{"compound": "methylated amorphous SiO2 with 2.8 × 10¹⁴ Si-CH3/cm² and 1.4 × 10¹⁴ OH/cm² (SiOCH model)", "system": "tetrakis(dimethylamido)titanium adsorbed, 1.45 nm² cell, gas at 10 Pa", "method": "transition-state theory on optB88-vdW//r²SCAN+rVV10", "remark": "not checked against measurements; one patch of a glass that a learned potential made; the slab may have a lower form", "log10 of the equilibrium fractional coverage of the molecular (non-dissociated) precursor state at 250 °C, ignoring its reactions": -4.9}
{"compound": "aqueous-phase HCl attack cleaving the Ti–N linkage of the Ti(OH)3-NH2 cluster representing an oxidized titanium nitride surface", "system": "3 further explicit waters, etchant at 1 mol/L, its parts already together, a path on which the metal first binds the new group", "method": "LC-ωPBE-D3(BJ)/SMD//B3LYP-D4", "remark": "this method missed its lab check; a lower path may exist; the metal has fewer neighbors than in many solids, so may react far more easily than its film; the metal may hold too few waters; ωB97M-V's barriers on metals are below measured ones", "Gibbs energy of activation at 25 °C taken as the largest increase from the reactants or any preceding minimum [kJ mol⁻¹]": 121.3, "log10 of the per-bond transition state theory rate in s⁻¹ at 25 °C with 1 M preformed etchant complex": -8.5}
{"compound": "gaseous GaMe(Me-amd)", "system": "name: (N,N'-dimethylacetamidinato)(methyl)gallium", "method": "B2GP-PLYP-D3(BJ)//ωB97X-D3(BJ)", "remark": "not checked against measurements", "IE_v [eV]": 6.29, "adiabatic ionization energy [eV]": 5.08, "vertical electron affinity EA_v [eV]": 0.22, "AEA [eV]": 0.76, "vertical detachment energy of the anion [eV]": 1.24}
{"compound": "gas-phase reaction RuO4 → RuO3 + O", "method": "CCSD(T)//PBE0-D3(BJ)", "remark": "not checked against measurements", "bond-breaking enthalpy at 298 K [kJ mol⁻¹]": 371.0}